Relaxed structures from a DFT study of these cases:
- N on O's site with added F near the interface of amorphous HfO2 on amorphous In2O3
- N on O's site near the interface of amorphous HfO2 on amorphous In2O3

They can include metastable forms and reference structures, such as a clean host or a free molecule. Learned potentials proposed many of the starting structures, and made any amorphous part.

A periodic cell (FHf40In52NO157, charge +4), relaxed in HSE06:
251
Lattice="11 0 0 0 11 0 0 0 26.2338" pbc="T T T"
O 10.815 9.461 0.017
Hf 5.185 5.48 0.12
O 10.906 4.437 0.217
O 9.428 7.186 0.315
Hf 7.689 8.193 0.304
O 5.672 9.5 0.316
O 0.981 0.834 0.536
In 9.687 0.19 0.593
O 3.595 6.535 0.593
O 7.602 0.895 0.716
In 1.525 5.655 0.822
O 2.653 3.67 0.953
O 2.582 9.691 1.135
In 0.625 2.817 1.334
In 4.147 8.383 1.35
In 5.657 0.405 1.399
O 3.714 1.288 1.603
O 8.671 9.516 1.646
O 9.828 1.86 1.911
In 7.927 2.803 1.943
O 5.458 4.866 1.98
O 6.679 7.606 2.005
In 10.635 8.441 1.968
O 1.23 7.146 2.326
In 2.086 0.175 2.495
O 6.016 2.222 2.542
In 4.123 3.226 2.567
O 0.756 4.518 2.664
O 8.232 4.605 3.102
O 0.286 10.125 3.225
O 1.219 1.888 3.316
In 6.605 6.021 3.329
In 7.469 9.135 3.347
O 5.774 10.373 3.326
O 4.108 7.821 3.377
O 9.564 7.425 3.504
In 10.179 5.442 3.609
In 2.416 6.615 3.929
In 10.211 1.311 3.97
O 8.176 1.762 4.047
O 3.333 4.657 4.069
In 6.172 1.169 4.462
O 4.203 2.197 4.533
In 1.465 3.61 4.501
O 2.739 10.64 4.602
O 6.86 7.637 4.81
O 10.265 3.401 4.852
In 4.361 9.232 4.902
O 8.67 9.836 4.867
In 8.153 3.709 5.14
O 0.869 5.638 5.117
O 6.326 5.103 5.201
In 0.927 9.671 5.191
In 9.002 7.772 5.522
O 2.403 8.075 5.514
In 4.688 3.919 5.67
O 9.063 5.673 5.684
O 10.794 0.49 5.823
O 6.58 2.629 5.962
O 5.222 10.917 6.038
In 3.291 1.065 6.123
O 1.86 2.719 6.391
In 6.103 6.68 6.638
In 10.727 4.91 6.75
O 10.706 8.789 6.668
In 9.137 10.476 6.765
O 4.829 8.35 6.912
O 4.256 5.536 6.985
In 2.911 7.073 7.258
O 7.945 8.543 7.306
O 4.266 2.62 7.392
In 0.424 1.595 7.55
O 10.107 3.168 7.712
O 2.071 10.984 7.673
In 6.091 9.853 7.791
O 7.642 0.41 7.898
In 6.215 1.946 7.877
O 1.542 5.377 7.913
In 2.849 3.808 8.352
O 9.697 5.811 8.443
In 0.663 9.417 8.644
O 10.25 10.94 8.569
O 7.109 3.592 8.674
O 6.527 6.62 8.767
O 5.023 0.422 8.9
O 2.062 7.891 8.934
In 8.547 7.428 8.955
O 1.663 2.224 9.271
In 9.082 3.919 9.391
In 2.928 0.525 9.585
In 0.629 6.251 9.598
O 7.061 9.613 9.781
O 3.98 4.555 9.898
In 5.991 4.816 9.865
O 10.413 8.052 9.855
In 8.72 0.098 10.045
O 9.47 2.038 10.432
O 4.46 9.155 10.527
O 10.778 4.625 10.558
In 6.045 7.881 10.612
O 1.534 10.148 10.55
In 5.593 10.969 10.911
In 0.478 2.632 10.994
O 7.993 7.266 11.078
O 7.679 4.264 11.185
In 2.648 8.452 11.156
O 3.917 1.066 11.342
O 1.782 6.569 11.407
O 5.515 6.103 11.544
O 7.327 0.779 11.69
O 2.052 3.803 11.836
O 9.619 10.157 11.82
In 3.533 5.272 11.914
In 9.773 8.02 11.883
In 8.325 2.585 12.287
O 1.164 1.363 12.582
In 7.611 5.751 12.629
O 6.656 9.291 12.6
In 0.336 5.046 12.726
In 0.795 10.304 12.746
O 10.272 3.245 12.76
In 3.144 2.238 12.895
O 9.636 6.222 12.958
O 2.592 9.18 13.148
O 4.498 3.822 13.156
O 4.977 8.277 13.21
In 8.259 10.592 13.428
O 10.958 8.497 13.485
N 5.847 9.045 13.552
O 3.103 6.257 13.898
O 9.145 1.377 13.953
O 7.18 3.188 14.023
O 1.317 3.797 14.292
Hf 0.08 2.138 14.369
O 6.71 5.77 14.456
O 3.723 1.157 14.607
O 0.461 0.092 14.699
Hf 5.506 4.075 14.832
Hf 3.363 8.12 14.769
O 8.654 9.079 14.887
O 6.992 0.31 15.13
O 0.261 6.086 15.345
Hf 2.188 5.226 15.449
Hf 10.508 8.01 15.369
O 9.876 3.361 15.499
Hf 8.069 2.285 15.645
F 5.321 7.68 15.609
O 1.485 8.66 15.73
In 2.227 10.969 15.723
O 3.474 3.76 15.946
O 3.942 9.791 15.901
Hf 5.075 0.611 16.081
O 6.003 2.543 16.284
O 9.004 6.567 16.336
O 1.024 1.802 16.439
Hf 6.953 6.703 16.426
O 3.035 6.888 16.457
O 9.17 0.854 16.638
O 5.572 5.166 16.576
Hf 8.078 10.104 16.584
Hf 10.073 4.86 16.77
O 8.117 3.764 17.138
O 10.075 9.382 17.084
O 1.256 4.613 17.216
O 7.15 8.465 17.388
O 3.534 1.02 17.475
O 6.288 10.876 17.516
Hf 10.934 0.539 17.638
Hf 2.541 2.936 17.595
Hf 2.171 8.152 17.712
O 1.54 10.212 17.843
Hf 6.286 4.025 18.014
O 0.403 7.254 18.064
O 7.038 5.897 18.34
O 4.369 3.333 18.494
O 10.383 4.413 18.776
O 8.413 10.133 18.851
O 1.351 1.539 18.97
Hf 9.951 8.527 19.042
O 9.906 1.485 19.072
Hf 6.407 9.628 19.099
O 2.796 6.495 19.242
Hf 2.86 0.06 19.42
Hf 0.962 5.647 19.394
O 3.103 8.998 19.352
O 2.047 3.833 19.538
O 5.612 7.891 19.61
O 4.89 10.776 19.835
O 8.742 7.299 19.912
Hf 0.07 2.865 20.1
O 6.031 4.364 20.137
Hf 6.91 6.373 20.313
O 10.51 9.942 20.284
Hf 8.768 0.515 20.464
Hf 4.024 3.517 20.462
O 7.093 1.74 20.573
O 0.248 7.43 20.578
Hf 3.83 7.488 20.605
O 3.526 1.605 20.8
O 7.065 10.183 21.041
O 0.181 4.86 21.148
O 1.874 10.628 21.239
O 9.453 2.411 21.324
O 8.314 5.112 21.284
Hf 5.537 0.702 21.552
O 5.282 6.549 21.664
Hf 7.348 3.443 21.805
O 3.131 4.714 21.798
Hf 0.76 9.035 21.832
O 0.97 2.398 21.926
Hf 9.694 6.523 21.9
O 5.27 2.776 22.129
O 7.658 7.541 22.085
O 2.582 7.895 22.118
O 9.181 0.054 22.366
O 9.884 8.493 22.67
O 4.156 10.837 22.712
Hf 2.386 1.022 22.78
Hf 7.9 9.502 22.927
Hf 1.206 4.379 22.95
O 6.388 4.725 23.212
O 0.38 6.37 23.227
Hf 10.122 1.702 23.255
O 6.658 0.249 23.485
O 8.109 2.7 23.476
Hf 4.324 4.371 23.492
Hf 6.491 6.715 23.555
O 2.869 2.81 23.713
O 6.059 8.752 23.722
O 0.717 0.493 23.758
O 10.631 3.588 23.883
O 8.912 6.252 23.948
O 1.047 8.922 23.907
O 4.564 6.323 24.243
Hf 2.509 7.25 24.161
O 2.452 5.193 24.302
Hf 4.924 10.264 24.544
O 3.045 0.437 24.819
Hf 10.35 7.812 24.752
O 8.492 9.005 24.831
O 9.253 1.057 24.991
O 3.403 8.897 24.988
Hf 7.32 1.734 25.071
In 9.303 4.618 25.214
O 4.846 3.785 25.394
O 5.384 1.085 25.553
Hf 1.657 10.149 25.556
O 6.719 6.587 25.669
O 1.117 7.171 25.657
In 3.444 2.211 25.838
O 7.8 3.506 26.13

A periodic cell (FHf40In52NO157, charge +3, net moment 1 μB), relaxed in HSE06:
251
Lattice="11 0 0 0 11 0 0 0 26.2338" pbc="T T T"
O 10.826 9.451 0.021
Hf 5.194 5.48 0.12
O 10.916 4.429 0.213
O 9.434 7.177 0.311
Hf 7.697 8.186 0.3
O 5.678 9.497 0.316
O 0.986 0.825 0.536
In 9.696 0.181 0.591
O 3.606 6.536 0.59
O 7.608 0.885 0.713
In 1.531 5.652 0.825
O 2.656 3.665 0.953
O 2.6 9.685 1.136
In 0.63 2.812 1.341
In 5.66 0.4 1.402
In 4.164 8.374 1.372
O 3.715 1.282 1.602
O 8.672 9.503 1.644
O 9.83 1.851 1.909
In 7.926 2.791 1.949
O 5.456 4.856 1.977
O 6.67 7.592 1.994
In 10.637 8.431 1.977
O 1.247 7.149 2.325
In 2.091 0.165 2.502
O 6.014 2.211 2.545
In 4.121 3.216 2.575
O 0.756 4.52 2.664
O 8.224 4.592 3.101
O 0.29 10.118 3.225
O 1.221 1.882 3.312
In 6.602 6.007 3.332
In 7.466 9.119 3.349
O 5.772 10.362 3.325
O 4.11 7.809 3.394
O 9.564 7.414 3.507
In 10.167 5.423 3.618
In 2.411 6.604 3.944
In 10.205 1.297 3.97
O 8.166 1.746 4.042
O 3.324 4.639 4.072
In 6.167 1.147 4.48
O 4.205 2.178 4.537
In 1.448 3.602 4.513
O 2.736 10.629 4.606
O 10.254 3.382 4.822
O 6.859 7.614 4.804
O 8.675 9.834 4.85
In 4.356 9.216 4.93
O 0.856 5.629 5.12
In 8.151 3.688 5.154
O 6.32 5.074 5.196
In 0.922 9.669 5.202
In 8.996 7.765 5.534
O 2.396 8.065 5.523
In 4.684 3.895 5.68
O 9.056 5.661 5.673
O 10.777 0.487 5.826
O 6.584 2.6 5.982
In 3.289 1.048 6.138
O 5.215 10.893 6.063
O 1.856 2.707 6.39
In 6.107 6.65 6.643
O 10.697 8.783 6.662
In 10.713 4.96 6.779
In 9.108 10.464 6.765
O 4.819 8.322 6.917
O 4.233 5.517 6.974
In 2.916 7.076 7.279
O 7.942 8.561 7.282
O 4.259 2.598 7.398
In 0.403 1.605 7.551
O 10.094 3.197 7.69
O 2.065 10.976 7.676
O 7.627 0.385 7.934
In 6.206 1.926 7.909
O 1.528 5.385 7.924
In 6.067 9.797 7.877
In 2.841 3.808 8.345
O 9.658 5.87 8.458
O 10.24 10.95 8.554
O 7.101 3.575 8.687
O 6.551 6.583 8.71
In 0.633 9.421 8.655
O 5.033 0.409 8.948
O 2.021 7.898 8.927
In 8.447 7.495 9.018
O 1.658 2.22 9.259
In 9.073 3.948 9.384
In 2.922 0.512 9.589
In 0.592 6.286 9.598
In 5.995 4.865 9.831
O 7.109 9.496 9.786
O 3.981 4.535 9.881
O 10.36 8.077 9.877
In 8.693 0.115 10.024
O 9.51 2.055 10.395
O 4.423 9.173 10.46
O 10.779 4.642 10.551
O 1.511 10.147 10.56
In 5.55 0.007 11.001
In 0.48 2.644 10.979
In 6.011 7.987 10.979
O 7.703 4.287 11.175
O 7.947 7.272 11.188
In 2.652 8.465 11.185
O 3.865 1.101 11.355
O 1.782 6.582 11.395
O 5.506 6.05 11.529
O 7.337 0.879 11.559
O 2.04 3.815 11.839
O 9.577 10.168 11.829
In 3.537 5.263 11.888
In 9.747 8.029 11.907
In 8.339 2.598 12.256
O 1.144 1.372 12.583
O 6.412 9.65 12.578
In 0.351 5.053 12.716
In 7.63 5.716 12.668
In 0.758 10.316 12.724
O 10.271 3.256 12.759
In 3.108 2.246 12.932
O 9.655 6.219 12.986
O 4.469 3.816 13.186
O 5.041 8.119 13.153
O 2.591 9.236 13.169
In 8.175 10.59 13.402
O 10.974 8.495 13.466
N 5.529 9.267 13.551
O 9.112 1.369 13.929
O 3.075 6.264 13.867
O 7.169 3.186 14.009
O 1.323 3.783 14.3
Hf 0.057 2.137 14.358
O 6.725 5.746 14.487
O 3.683 1.107 14.629
O 0.405 0.09 14.686
Hf 3.483 8.124 14.681
Hf 5.502 4.066 14.845
O 8.646 9.077 14.864
O 6.981 0.314 15.144
O 0.27 6.079 15.346
Hf 10.522 8.009 15.348
Hf 2.197 5.245 15.434
O 9.863 3.353 15.492
Hf 8.048 2.268 15.628
F 5.398 7.737 15.627
O 1.473 8.656 15.699
In 2.178 10.903 15.672
O 3.48 3.767 15.941
Hf 5.043 0.566 16.092
O 3.859 9.733 16.054
O 5.983 2.522 16.279
O 9.022 6.556 16.341
O 1.035 1.793 16.427
Hf 6.975 6.696 16.43
O 3.087 6.9 16.395
O 9.168 0.853 16.631
O 5.575 5.169 16.589
Hf 8.088 10.095 16.565
Hf 10.085 4.852 16.758
O 8.111 3.746 17.13
O 10.078 9.379 17.067
O 1.274 4.63 17.217
O 7.209 8.452 17.413
O 3.559 1.034 17.51
O 6.285 10.844 17.508
Hf 10.937 0.552 17.628
Hf 2.552 2.934 17.581
Hf 2.238 8.193 17.633
O 1.53 10.226 17.837
Hf 6.293 4.02 18.013
O 0.467 7.288 18.056
O 7.063 5.885 18.345
O 4.375 3.346 18.491
O 10.399 4.425 18.767
O 8.435 10.15 18.849
O 1.356 1.547 18.966
Hf 9.983 8.529 19.023
O 9.913 1.502 19.067
Hf 6.438 9.624 19.097
O 2.849 6.478 19.239
O 3.12 9.005 19.327
Hf 2.876 0.066 19.397
Hf 0.998 5.665 19.363
O 2.061 3.835 19.53
O 5.636 7.889 19.6
O 4.908 10.766 19.84
O 8.771 7.302 19.908
Hf 0.084 2.881 20.09
O 6.046 4.361 20.14
Hf 6.93 6.372 20.306
O 10.523 9.943 20.28
Hf 8.79 0.517 20.46
Hf 4.033 3.52 20.455
O 7.109 1.738 20.573
O 0.27 7.435 20.569
Hf 3.847 7.505 20.587
O 3.543 1.606 20.791
O 7.085 10.184 21.044
O 0.204 4.873 21.131
O 1.891 10.628 21.235
O 9.469 2.417 21.325
O 8.331 5.112 21.282
Hf 5.549 0.7 21.546
O 5.296 6.555 21.655
Hf 7.361 3.442 21.802
O 3.14 4.704 21.802
Hf 0.776 9.038 21.824
O 0.986 2.404 21.921
Hf 9.716 6.526 21.883
O 5.283 2.774 22.128
O 7.673 7.542 22.08
O 2.598 7.898 22.109
O 9.197 0.056 22.366
O 9.898 8.493 22.665
O 4.171 10.843 22.714
Hf 2.396 1.021 22.773
Hf 1.218 4.383 22.937
Hf 7.915 9.502 22.923
O 6.398 4.725 23.208
O 0.402 6.376 23.215
Hf 10.134 1.705 23.252
O 6.673 0.246 23.49
O 8.118 2.7 23.476
Hf 4.335 4.364 23.49
Hf 6.495 6.716 23.543
O 2.885 2.803 23.716
O 6.071 8.753 23.719
O 0.728 0.497 23.751
O 10.641 3.595 23.874
O 8.935 6.251 23.942
O 1.057 8.922 23.905
O 4.571 6.321 24.234
Hf 2.518 7.247 24.151
O 2.461 5.189 24.298
Hf 4.933 10.261 24.545
Hf 10.361 7.807 24.746
O 3.052 0.431 24.821
O 8.503 9.002 24.83
O 9.266 1.057 24.991
O 3.412 8.893 24.978
Hf 7.331 1.728 25.07
In 9.311 4.615 25.212
O 4.853 3.786 25.396
O 5.392 1.084 25.554
Hf 1.671 10.14 25.56
O 6.728 6.582 25.657
O 1.126 7.163 25.652
In 3.45 2.208 25.838
O 7.81 3.5 26.131

A periodic cell (FHf40In52NO157, charge +2, net moment 2 μB), relaxed in HSE06:
251
Lattice="11 0 0 0 11 0 0 0 26.2338" pbc="T T T"
O 10.871 9.424 0.022
Hf 5.241 5.437 0.135
O 10.984 4.408 0.2
Hf 7.749 8.152 0.299
O 5.749 9.465 0.31
O 9.496 7.16 0.36
In 9.761 0.159 0.627
O 1.053 0.784 0.554
O 7.664 0.835 0.732
O 3.678 6.498 0.672
In 1.596 5.624 0.822
O 2.706 3.627 0.99
O 2.656 9.61 1.169
In 0.681 2.795 1.342
In 5.711 0.369 1.431
In 4.275 8.35 1.419
O 3.756 1.235 1.607
O 8.703 9.471 1.673
O 9.873 1.857 1.895
In 7.954 2.835 1.952
O 5.553 4.793 1.979
O 6.674 7.611 1.998
In 10.669 8.427 1.969
O 1.204 7.083 2.361
In 2.107 0.148 2.477
O 6.076 2.145 2.561
In 4.197 3.151 2.595
O 0.766 4.505 2.675
O 8.322 4.7 3.061
O 0.286 10.119 3.199
O 1.256 1.877 3.321
In 6.654 6.015 3.305
O 5.718 10.308 3.331
O 4.172 7.777 3.447
In 7.507 9.137 3.393
In 10.239 5.513 3.622
O 9.622 7.565 3.65
In 2.464 6.604 3.932
In 10.22 1.407 3.986
O 8.226 2.004 3.978
O 3.369 4.628 4.056
O 4.291 2.151 4.54
In 1.499 3.615 4.499
In 6.387 1.031 4.569
O 2.727 10.659 4.603
O 6.977 7.61 4.805
O 10.338 3.428 4.907
In 4.353 9.27 4.932
O 8.11 10.474 4.859
O 0.924 5.664 5.143
In 8.175 3.76 5.163
O 6.34 5.09 5.161
In 0.916 9.707 5.166
O 2.378 8.104 5.484
In 4.74 3.877 5.653
O 9.12 5.633 5.663
In 9.036 7.686 5.665
O 10.732 0.504 5.807
O 6.66 2.594 6.033
In 3.304 1.084 6.124
O 5.164 10.905 6.144
O 1.849 2.722 6.392
In 6.071 6.696 6.574
O 10.645 8.861 6.589
In 8.994 10.552 6.731
In 10.772 4.92 6.771
O 4.227 5.524 6.945
O 4.786 8.347 6.927
In 2.885 7.065 7.199
O 7.981 8.662 7.188
O 4.263 2.643 7.353
In 0.381 1.647 7.55
O 2.027 0.04 7.708
O 10.085 3.248 7.763
O 7.554 0.475 7.995
In 6.181 2.061 8.01
O 1.546 5.392 7.976
In 5.908 9.909 8.012
In 2.871 3.815 8.352
O 9.671 5.98 8.396
O 10.168 0.054 8.532
O 6.678 6.531 8.522
In 0.567 9.527 8.609
O 7.066 3.697 8.801
O 1.951 7.958 8.796
In 8.357 7.643 9
O 5.006 0.609 9.087
O 1.601 2.313 9.285
In 9.006 4.111 9.376
In 2.876 0.576 9.646
In 0.518 6.363 9.567
O 7.17 9.419 9.681
In 5.944 5.11 9.846
O 10.308 8.175 9.799
O 4.075 4.268 9.941
In 8.555 0.328 9.959
O 4.384 9.475 10.384
O 9.466 2.271 10.453
O 1.493 10.117 10.542
O 10.605 4.867 10.666
In 2.78 8.334 10.787
O 4.844 6.646 10.949
In 0.417 2.894 10.974
O 7.862 7.357 11.246
In 6.006 8.378 11.241
In 5.367 0.361 11.28
O 7.508 4.571 11.333
O 1.789 6.641 11.331
O 7.231 1.197 11.373
O 3.581 1.251 11.477
O 9.422 10.331 11.729
In 3.576 5.228 11.82
In 9.684 8.225 11.788
O 1.916 4.038 11.961
In 8.256 2.79 12.294
O 0.951 1.593 12.507
In 0.495 10.608 12.453
O 6.207 9.972 12.576
In 0.325 5.268 12.802
In 7.717 5.953 12.852
O 10.157 3.546 12.955
O 4.538 3.712 13.035
In 2.922 2.385 13.132
O 0.179 8.682 13.125
O 9.65 6.628 13.207
N 3.277 8.758 13.19
O 2.792 9.883 13.176
F 5.8 7.498 13.282
In 7.983 10.634 13.349
O 9.018 1.407 13.848
O 7.048 3.158 14.055
O 3.951 5.871 14.268
O 0.408 0.222 14.526
Hf 10.966 2.262 14.46
O 1.487 3.593 14.457
O 0.824 6.225 14.601
O 3.629 1.073 14.689
O 6.923 5.656 14.676
Hf 5.382 4.163 14.809
O 8.796 9.099 14.757
Hf 4.471 7.823 14.933
Hf 10.579 7.862 14.9
O 6.945 0.266 15.178
In 2.136 10.704 15.424
Hf 2.36 5.231 15.503
Hf 7.92 2.128 15.591
O 9.705 3.361 15.679
O 1.234 8.681 15.651
O 3.91 9.633 15.844
O 3.599 3.67 15.945
O 6.138 8.124 15.855
Hf 4.995 0.52 16.124
O 9.3 6.347 16.225
O 5.903 2.483 16.272
O 3.263 7.004 16.405
O 9.172 0.75 16.534
O 0.969 1.82 16.485
Hf 7.246 6.646 16.501
Hf 8.155 9.977 16.525
O 5.686 5.251 16.715
O 10.163 9.503 17.129
Hf 9.433 4.557 17.249
O 1.627 4.777 17.329
Hf 2.139 8.286 17.429
O 6.239 10.482 17.424
O 7.999 3.146 17.456
Hf 10.934 0.48 17.607
O 3.684 0.97 17.599
Hf 2.533 2.856 17.584
O 7.921 8.242 17.731
O 1.68 10.291 17.665
Hf 6.205 3.886 18.004
O 0.569 7.273 18.137
O 7.657 5.495 18.272
O 4.354 3.268 18.514
O 10.567 4.267 18.81
Hf 9.894 8.448 18.877
O 8.411 10.275 18.858
O 1.427 1.421 18.999
O 9.982 1.45 19.087
Hf 6.536 9.51 19.115
O 3.071 8.853 19.218
Hf 1.165 5.611 19.386
O 5.798 7.673 19.408
Hf 2.926 10.961 19.367
O 2.09 3.675 19.587
O 3.086 6.119 19.566
O 4.939 10.533 19.897
O 8.947 7.095 19.983
O 6.06 4.347 20.085
Hf 0.205 2.753 20.157
O 10.549 9.779 20.193
Hf 7.076 6.259 20.291
Hf 8.843 0.475 20.471
Hf 4.045 3.474 20.477
O 7.144 1.66 20.608
O 0.427 7.261 20.65
Hf 3.975 7.484 20.559
O 3.657 1.506 20.765
O 7.134 10.089 21.073
O 0.287 4.753 21.171
O 1.94 10.544 21.231
O 8.389 4.987 21.326
O 9.542 2.322 21.365
Hf 5.582 0.604 21.541
O 5.428 6.544 21.632
Hf 7.398 3.344 21.849
Hf 0.832 8.918 21.761
O 3.167 4.552 21.913
Hf 9.831 6.404 21.877
O 1.066 2.285 21.985
O 5.327 2.709 22.141
O 7.752 7.444 22.063
O 2.723 7.833 22.105
O 9.289 10.946 22.368
O 9.978 8.381 22.659
O 4.229 10.759 22.735
Hf 2.451 0.905 22.811
Hf 7.994 9.411 22.912
Hf 1.286 4.296 23
O 6.441 4.644 23.231
Hf 10.201 1.596 23.282
O 0.491 6.272 23.276
O 6.737 0.169 23.507
O 8.176 2.623 23.502
Hf 4.392 4.251 23.546
Hf 6.554 6.645 23.53
O 6.149 8.673 23.729
O 0.798 0.406 23.814
O 2.941 2.686 23.792
O 10.699 3.481 23.909
O 1.124 8.838 23.876
O 9.008 6.178 23.965
Hf 2.585 7.171 24.123
O 4.627 6.24 24.228
O 2.519 5.108 24.379
Hf 5.003 10.187 24.566
Hf 10.429 7.735 24.746
O 8.576 8.925 24.826
O 3.121 0.321 24.856
O 9.314 0.967 25.005
O 3.482 8.8 24.983
Hf 7.38 1.641 25.092
In 9.368 4.528 25.201
O 4.904 3.717 25.455
O 5.441 1.024 25.564
Hf 1.738 10.023 25.562
O 6.778 6.538 25.674
O 1.211 7.163 25.676
In 3.475 2.129 25.871
O 7.86 3.444 26.127

A periodic cell (Hf40In52O158), relaxed in r2SCAN:
250
Lattice="11 0 0 0 11 0 0 0 26.2338" pbc="T T T"
Hf 5.221 5.484 0.106
O 10.935 4.439 0.177
O 9.417 7.13 0.227
O 5.739 9.508 0.213
Hf 7.68 8.187 0.253
O 0.989 0.797 0.491
O 3.625 6.571 0.481
In 9.712 0.188 0.565
O 7.615 0.89 0.673
In 1.554 5.666 0.825
O 2.657 3.683 0.918
O 2.661 9.657 1.114
In 0.644 2.816 1.329
In 5.66 0.403 1.366
In 4.269 8.355 1.41
O 3.702 1.274 1.547
O 8.659 9.482 1.58
O 9.825 1.876 1.859
O 6.56 7.585 1.891
In 7.911 2.815 1.955
O 5.419 4.86 1.956
In 10.63 8.436 1.966
O 1.27 7.194 2.292
In 2.126 0.139 2.51
O 5.992 2.209 2.502
In 4.096 3.201 2.584
O 0.763 4.554 2.641
O 8.148 4.625 3.085
O 0.256 10.152 3.166
O 1.236 1.886 3.259
In 7.454 9.126 3.312
O 5.724 10.337 3.253
In 6.484 6.044 3.363
O 9.496 7.428 3.447
O 4.153 7.698 3.403
In 10.119 5.417 3.595
In 10.187 1.26 3.934
In 2.388 6.585 3.944
O 8.141 1.751 3.991
O 3.323 4.624 4.082
In 6.157 1.112 4.478
O 4.202 2.145 4.524
In 1.429 3.59 4.511
O 2.744 10.591 4.564
O 10.235 3.37 4.745
O 6.79 7.668 4.748
O 8.662 9.89 4.807
In 4.37 9.15 4.949
O 0.826 5.634 5.108
In 8.129 3.689 5.171
In 0.895 9.656 5.178
O 6.291 5.113 5.26
In 8.954 7.776 5.515
O 2.37 8.059 5.51
O 9.039 5.658 5.62
In 4.671 3.874 5.712
O 10.802 0.494 5.798
O 6.57 2.577 5.986
In 3.276 1.016 6.14
O 5.214 10.858 6.069
O 1.852 2.703 6.374
O 10.616 8.79 6.629
In 6.098 6.672 6.745
In 9.095 10.499 6.749
In 10.684 4.959 6.768
O 4.746 8.293 6.973
O 4.197 5.44 7.099
O 7.768 8.496 7.204
In 2.869 7.04 7.276
O 4.241 2.557 7.412
In 0.414 1.628 7.553
O 10.012 3.172 7.623
O 2.086 10.974 7.702
In 6.008 9.823 7.929
O 7.623 0.385 7.963
In 6.196 1.939 7.954
O 1.472 5.348 7.962
In 2.903 3.852 8.401
O 9.555 5.884 8.402
O 10.264 0.02 8.532
O 7.071 3.656 8.637
In 0.666 9.47 8.636
O 6.438 6.659 8.892
O 1.962 7.848 8.928
In 8.396 7.572 8.994
O 5.058 0.453 9.063
O 1.661 2.252 9.285
In 9.022 3.915 9.348
In 0.403 6.341 9.529
In 2.937 0.53 9.652
O 10.247 8.261 9.669
O 7.18 9.466 9.792
In 8.712 0.049 10.032
O 4.075 4.349 10.027
In 6.037 4.852 9.966
O 9.449 2.023 10.446
O 10.652 4.628 10.497
O 4.496 9.263 10.539
O 1.609 10.059 10.581
In 6.049 7.957 10.892
In 0.46 2.74 10.969
In 2.728 8.167 11.109
In 5.46 0.009 11.193
O 7.728 4.256 11.233
O 8.081 7.307 11.189
O 3.824 1.217 11.458
O 0.784 6.936 11.53
O 7.309 0.725 11.733
O 5.712 6.094 11.733
O 1.958 4.083 11.834
In 3.537 5.544 11.801
In 9.949 8.016 11.84
O 9.646 10.176 11.822
In 8.344 2.546 12.281
O 1.137 1.458 12.536
In 0.882 10.349 12.629
In 0.258 5.197 12.708
In 7.691 5.802 12.672
O 10.257 3.345 12.817
O 6.313 9.315 12.894
In 3.043 2.465 12.957
O 2.72 9.297 13.145
O 4.391 4.041 13.245
O 9.592 6.401 13.329
In 8.187 10.485 13.375
O 10.978 8.661 13.544
O 9.142 1.325 13.94
O 2.849 6.378 13.877
O 7.116 3.069 14.015
O 5.579 9.2 14.158
Hf 0.083 2.139 14.341
O 1.443 3.675 14.343
O 6.818 5.636 14.541
O 0.526 0.13 14.638
O 3.773 1.167 14.636
O 5.529 7.825 14.602
Hf 3.387 8.175 14.623
Hf 5.519 4.051 14.837
O 8.601 9.006 14.904
O 7.009 0.307 15.164
Hf 10.492 7.946 15.268
Hf 2.223 5.229 15.429
O 0.282 6.013 15.381
O 9.882 3.337 15.511
Hf 8.069 2.239 15.628
O 1.509 8.609 15.688
In 2.259 10.935 15.664
O 3.518 3.768 15.987
Hf 5.095 0.596 16.106
O 3.909 9.696 16.119
O 5.998 2.53 16.321
Hf 6.996 6.718 16.328
O 9.007 6.545 16.409
O 3.237 6.883 16.411
O 1.044 1.8 16.457
O 9.203 0.822 16.619
O 5.563 5.229 16.564
Hf 8.1 10.078 16.564
Hf 10.088 4.831 16.773
O 10.09 9.327 17.038
O 8.125 3.731 17.147
O 1.308 4.642 17.248
O 6.921 8.512 17.227
O 3.565 1.027 17.514
Hf 10.968 0.529 17.612
Hf 2.571 2.931 17.583
Hf 2.316 8.171 17.586
O 6.354 10.979 17.569
O 1.555 10.204 17.82
Hf 6.299 4.054 17.98
O 0.549 7.261 18.048
O 7.08 5.932 18.286
O 4.398 3.343 18.488
O 10.411 4.395 18.77
O 8.431 10.031 18.813
O 1.352 1.51 18.988
O 9.906 1.48 19.035
Hf 10.067 8.503 18.994
Hf 6.402 9.636 19.058
Hf 1.047 5.642 19.345
O 2.921 6.397 19.26
O 3.128 8.97 19.33
Hf 2.872 0.043 19.387
O 2.076 3.798 19.535
O 5.653 7.885 19.588
O 8.841 7.261 19.845
O 4.894 10.758 19.831
Hf 0.087 2.86 20.073
O 6.085 4.368 20.103
O 10.547 9.945 20.247
Hf 6.968 6.372 20.251
Hf 8.785 0.487 20.411
Hf 4.05 3.52 20.444
O 7.115 1.726 20.528
O 0.33 7.429 20.557
Hf 3.876 7.47 20.59
O 3.544 1.61 20.773
O 7.084 10.176 20.996
O 0.221 4.871 21.117
O 8.361 5.105 21.244
O 1.905 10.618 21.22
O 9.46 2.419 21.287
Hf 5.556 0.701 21.532
O 5.338 6.514 21.616
Hf 7.389 3.432 21.756
O 3.15 4.709 21.788
Hf 9.745 6.516 21.846
Hf 0.812 9.026 21.816
O 0.985 2.403 21.905
O 7.697 7.552 22.005
O 5.302 2.772 22.1
O 2.631 7.878 22.112
O 9.196 0.058 22.317
O 9.921 8.498 22.627
O 4.17 10.835 22.678
Hf 2.394 1.01 22.764
Hf 1.224 4.381 22.934
Hf 7.921 9.499 22.879
Hf 10.13 1.713 23.224
O 6.427 4.708 23.178
O 0.402 6.365 23.208
O 6.68 0.242 23.437
O 8.116 2.681 23.431
Hf 4.359 4.367 23.47
Hf 6.537 6.701 23.488
O 6.072 8.741 23.64
O 0.711 0.491 23.706
O 2.895 2.798 23.687
O 10.625 3.607 23.848
O 8.914 6.26 23.866
O 1.089 8.922 23.881
O 4.595 6.323 24.163
Hf 2.56 7.239 24.164
O 2.474 5.178 24.295
Hf 4.952 10.252 24.515
Hf 10.373 7.817 24.713
O 3.046 0.414 24.787
O 8.498 9.003 24.78
O 3.451 8.891 24.939
O 9.265 1.054 24.951
Hf 7.33 1.751 25.054
In 9.304 4.682 25.225
O 4.868 3.794 25.369
O 5.391 1.1 25.494
O 6.755 6.561 25.59
O 1.137 7.178 25.632
Hf 1.701 10.109 25.579
In 3.445 2.209 25.814
O 7.789 3.524 26.093
O 10.821 9.433 26.201
